Compound & Symmetry & System & Method & Mean electron effective mass [m_e] \\
\hline
Ge3Si3N8 & P-6 & -0.75% biaxial strain in the (0001) plane & PBEsol & 0.37 \\